First-principles data

1. TaP (space group I4_1md), +1.12% shear deformation between [100] and [001]: DFT (PBEsol) min. optical phonon freq. at Γ (imag. as negative) 143.8 1/cm
2. InAl5P6 (space group Cm): PET-OMAD-S (machine-learned potential) min. optical phonon freq. at Γ (imag. as negative) 56.27 1/cm
3. CaZnBiF (space group P4/nmm): PET-MAD-S 1.6 (machine-learned potential) min. optical phonon freq. at Γ (imag. as negative) 30.62 1/cm
4. GaAlO3 (space group R-3), +1.6% biaxial strain in the (0001) plane, other dimensions held: PET-MAD-S 1.6+D3(BJ) (machine-learned potential) min. optical phonon freq. at Γ (imag. as negative) 176.2 1/cm
5. B2NP (space group C2/m): rev-vdW-DF2 min. optical phonon freq. at Γ (imag. as negative) 43.53 1/cm
6. Bi4PO4I (space group C2/m): PBE+D3 min. optical phonon freq. at Γ (imag. as negative) -46.44 1/cm
7. RhCo (space group P-6m2), +2.4% biaxial strain in the (10-10) plane, other dimensions held: DFT (PBEsol) min. optical phonon freq. at Γ (imag. as negative) 145.4 1/cm
8. ZrPCl (space group P3m1), (0001) biaxial strain, ε = -1.2%: PBE+D3(BJ) min. optical phonon freq. at Γ (imag. as negative) 136.0 1/cm
9. InAlPAs (space group P3m1), (0001) biaxial strain, ε = -0.8%: PET-OMAD-S (machine-learned potential) min. optical phonon freq. at Γ (imag. as negative) 61.87 1/cm
10. BN (space group Fmm2), -3% uniaxial strain along [010]: rev-vdW-DF2 min. optical phonon freq. at Γ (imag. as negative) 737.3 1/cm
11. Hf8Al2C3N3 (space group P3m1): PET-OMat-S (machine-learned potential) min. optical phonon freq. at Γ (imag. as negative) 34.20 1/cm
12. ZrTiS2Se2 (space group P3m1): r2SCAN+rVV10 min. optical phonon freq. at Γ (imag. as negative) 29.05 1/cm
13. InAlPSb (space group Pmm2): DFT (PBE) min. optical phonon freq. at Γ (imag. as negative) 64.47 1/cm
14. SrMn2O3 (space group Cmmm): CHGNet 0.3.0 (machine-learned potential) min. optical phonon freq. at Γ (imag. as negative) -87.79 1/cm
15. Li4NH (space group I4_1/a), +2% biaxial strain in (100), no Poisson relaxation: DFT (PBEsol) min. optical phonon freq. at Γ (imag. as negative) 179.0 1/cm, relative permittivity ε_r (electronic contribution, averaged over directions) 5.310, long-wavelength refractive index n_∞ averaged over polarisation directions 2.304
16. wurtzite GaN, +3% biaxial strain in (0001), no Poisson relaxation: DFT (PBEsol) min. optical phonon freq. at Γ (imag. as negative) 139.1 1/cm, relative permittivity ε_r (electronic contribution, averaged over directions) 6.238, long-wavelength refractive index n_∞ averaged over polarisation directions 2.498; vs lab value: unstrained GaN (hexagonal, P63mc): electronic permittivity = 5.35 (298 K); unstrained GaN (wurtzite, P63mc): refractive index = 2.5
17. RhAgCd2 (space group Fm-3m): PET-OMat-S (machine-learned potential) min. optical phonon freq. at Γ (imag. as negative) 98.68 1/cm
18. AgCuCl2 (space group P3m1), +3.6% biaxial strain in (0001), no Poisson relaxation: GFN1-xTB (tight binding) min. optical phonon freq. at Γ (imag. as negative) 46.96 1/cm
19. Ca2ZrTiO6 (space group Pmm2): SevenNet-l3i5 (machine-learned potential) min. optical phonon freq. at Γ (imag. as negative) 73.62 1/cm
20. Mn6ZnSnC2 (space group P4/mmm): MACE-MPA-0 (machine-learned potential) min. optical phonon freq. at Γ (imag. as negative) 98.27 1/cm
21. SiC (space group Pnnm): GFN1-xTB (tight binding) min. optical phonon freq. at Γ (imag. as negative) 198.6 1/cm
22. NbAl5 (space group P6_322): PET-MAD-S 1.6 (machine-learned potential) min. optical phonon freq. at Γ (imag. as negative) 123.2 1/cm
23. Cd2TeSe (space group P-4m2), -4.5% biaxial strain in the (001) plane, other dimensions held: CHGNet 0.3.0 (machine-learned potential) min. optical phonon freq. at Γ (imag. as negative) -31.83 1/cm
24. CuAl (space group P-6m2): DFT-LDA min. optical phonon freq. at Γ (imag. as negative) 182.6 1/cm
25. ZrNbN2 (space group P-6m2): r2SCAN meta-GGA min. optical phonon freq. at Γ (imag. as negative) 157.2 1/cm
26. ordered Cd0.75Hg0.25S (space group P3m1), at the lattice parameters of Cd3HgSe4: DFT (PBEsol) min. optical phonon freq. at Γ (imag. as negative) 27.79 1/cm
27. LaAu (space group Cmcm), -0.5% biaxial strain in the (001) plane: PET-OMat-S (machine-learned potential) min. optical phonon freq. at Γ (imag. as negative) 57.90 1/cm
28. hexagonal WC (space group P-6m2): DFT (PBEsol) min. optical phonon freq. at Γ (imag. as negative) 590.0 1/cm
29. Fe2CoNi (space group P-6m2): PET-OMat-S (machine-learned potential) min. optical phonon freq. at Γ (imag. as negative) 105.6 1/cm
30. cubic SrTiO3 (space group Pm-3m), -1% biaxial strain in the (111) plane: PET-OMAD-S (machine-learned potential) min. optical phonon freq. at Γ (imag. as negative) -39.01 1/cm
31. Ti3WGe8 (space group Amm2): SevenNet-0 (machine-learned potential) (remark: doubtful: it relaxed to a cell whose proportions differ from the given one's by over 8%) min. optical phonon freq. at Γ (imag. as negative) 37.64 1/cm
32. InRuSn4 (space group I4/mcm): SevenNet-l3i5 (machine-learned potential) min. optical phonon freq. at Γ (imag. as negative) -30.76 1/cm